Calculated properties

Sc4Ti15RuN20 (P4/m) was studied in a learned potential, on a structure that the potential relaxed and DFT didn't, where its MLIP-relaxed volume (no DFT relaxation) equals 9.72 A^3/atom, its MLIP formation energy (MLIP-relaxed structure, no DFT relaxation) equals -1.723 eV/atom and its energy relative to competing phases from a machine-learning potential, on a geometry optimized with the potential but not with DFT equals 52 meV per atom.

Within HSE06, GeS2 (P42/nmc) is found to have a computed energy band gap of 2.51 eV. Experimentally, GeS2 (amorphous) has an optical gap of 3.15 eV.